DFT results

optB88-vdW//r2SCAN+rVV10 run on amorphous MoO3 with 4.1 OH/nm² (model of the native oxide on Mo), reaction [C2H3O2]* + MoCl5 → Cl* + [C2H3O2]MoCl4* at a full inhibitor layer of acetic acid (bound by AcOH + OH* → C2H3O2* + H2O; 4.1 per nm²), 1.46 nm² surface unit cell (remark: not checked against measurements; a structure isn't fully relaxed; one patch of a glass that a learned potential made; the reference layer relaxed to a lower form) finished: energy change of reaction from isolated reactants to adsorbed products = -1.09 eV
rev-vdW-DF2//r2SCAN+rVV10 run on hydroxylated rutile SnO2(110), with 4.7 terminal OH and 4.7 bridging OH per nm², reaction O-H* + Ru(tmm)(CO)3 → O-Ru(CO)3(tmm·H)* (Ru(tmm)(CO)3 = tricarbonyl(trimethylenemethane)ruthenium), 1.29 nm² surface unit cell (remark: not checked against measurements; other bonds change too; sensitive to the slab's thickness) finished: energy change of reaction from isolated reactants to adsorbed products = -0.14 eV